First-principles data

According to r²SCAN, tetragonal LaTeF (space group No. 129) has a formation energy of -3.04 eV per atom.
According to rVV10, monoclinic HfH$_{2}$SeS (space group No. 12) has a formation energy of -0.87 eV per atom.
According to PBEsol, Al5P3Sb2 (space group I-4m2) has a lowest optical phonon at the zone centre (negative if imaginary) of 50.35 cm⁻¹.
At the DD-RSH-CAM+SOC level, SnPb3F4Br4 (space group Cm) (+1.6% uniaxial strain along [010], other dimensions held) shows a theoretical smallest direct gap of 3.486 eV.
According to r²SCAN, trigonal ordered Ga$_{0.5}$Al$_{0.5}$P (space group No. 156) (uniaxial strain ∥ [11$\bar{2}$0]: +2%) has a volume of 20.6 Å³ per atom.
According to PBEsol, rhombohedral GaAlNP (space group No. 160) (pressurized to 2 GPa) (remark: without LO-TO splitting) has a highest zone-center phonon frequency of 677 cm⁻¹.
At the PBEsol level, monoclinic ordered SrPdSb$_{0.5}$As$_{0.5}$ (space group No. 12) shows a highest zone-centre vibration of the computed cell of 234.1 cm⁻¹ and an energy of mixing from SrPdSb and SrPdAs in the P63/mmc structure of 5.860 meV/atom.
According to PET-OMat-S (machine-learned potential), rhombohedral CoNi$_{2}$Ag (space group No. 166) has a lowest optical phonon at the zone centre (negative if imaginary) of 67.74 cm⁻¹.
According to PBEsol, orthorhombic ordered SrScIn$_{0.5}$Ga$_{0.5}$ (space group No. 74) has a bulk modulus of 37 GPa.
According to r²SCAN, tetragonal ReFe$_{4}$ (space group No. 139) has a formation energy of 0.02 eV per atom.
At the r²SCAN+rVV10 level, HfReS2Te2 (space group P3m1) shows a bulk modulus of 43 GPa.
According to HSE06+D3(BJ), monoclinic TiZrSnS$_{6}$ (space group No. 8) has a hole mass (harmonic mean over directions) of 0.600 m_e, a shear modulus (Hill average) of 28.58 GPa, a Young's modulus (Hill average) of 70.71 GPa, a highest zone-centre vibration of the computed cell of 381.9 cm⁻¹ and a Poisson's ratio (Hill average) of 0.237.
At the LDA level, Pb3ZnS3Se (space group P3m1) shows a volume of 28.3 Å³ per atom.
At the MN15 level, Mg2BeHg3Te6 (space group P3m1) (on the lattice of Mg2BeCd3Te6) shows a theoretical band gap of 1.72 eV.
At the PBEsol level, tetragonal MgTiZr$_{2}$C (space group No. 123) (using the MgScZr$_{2}$C cell parameters) shows a resistivity from phonons at 300 K (in the basal plane) of 38.44 μΩ cm, a resistivity from phonons at 300 K (along c) of 37.81 μΩ cm, an electron-phonon coupling constant λ of 0.335 and an electrons' mean free path at 300 K of 4.416 nm.
Experimentally, GaN (F-43m) has a band gap of 3.3 eV (cubic). According to DD-r²SCANH, zinc-blende GaN has a theoretical band gap of 3.33 eV.
According to PBEsol, orthorhombic IrGe$_{2}$ (space group No. 58) has a bulk modulus of 154 GPa.
According to OFR2, hexagonal CaRh$_{3}$GaGe (space group No. 187) has a density of states within about 0.4 eV of the Fermi level of 0.470 states/eV per atom.
At the PBEsol level, PbCd2Te3 (space group Imm2) (remark: without LO-TO splitting) shows a highest zone-center phonon frequency of 147 cm⁻¹.
According to PBEsol, Re2CoSn3 (space group Cmmm) has a density of states within about 0.2 eV of the Fermi level of 0.859 states/eV per atom, a shear modulus (Hill average) of 69.30 GPa, a Young's modulus (Hill average) of 182.4 GPa, a Poisson's ratio (Hill average) of 0.316, a longitudinal speed of sound in a polycrystal of 4.732 km/s and a transverse speed of sound in a polycrystal of 2.455 km/s.
At the HISS level, monoclinic Ba$_{2}$LuWO$_{6}$ (space group No. 12) shows a theoretical band gap of 0.00 eV.
According to HISS, InGa3AlN5 (space group R3m) (+0.8% biaxial strain in the (0001) plane) has a theoretical smallest direct gap of 2.860 eV, an energy relative to the unstrained cell of 2.078 meV/atom and a mean in-plane stress, positive in tension of 3.504 GPa.
At the PBEsol level, cubic MgCo$_{2}$In (space group No. 225) (remark: without LO-TO splitting) shows a highest zone-center phonon frequency of 308 cm⁻¹.
According to PBEsol, KLi2F3 (space group Immm) (-1.6% biaxial strain in the (010) plane) has a theoretical smallest direct gap of 7.299 eV.